We ran r2SCAN+rVV10 on the band of the bend of OH bonded to In and Si (one mode per cell) at the reacting site before the step In-O-H* + HfCl4 → In-O-HfCl3* + HCl (earlier: InMe3 binds at O-H and loses Me as CH4, then H2O replaces the grafted group's Me with OH, releasing CH4 (twice)) on α-cristobalite SiO2(101) with 4.9 single silanols per nm² (1.6 nm² cell) (remark: such values missed their lab check in r2SCAN+rVV10) and found that its band position (harmonic approximation) is 1111 1/cm.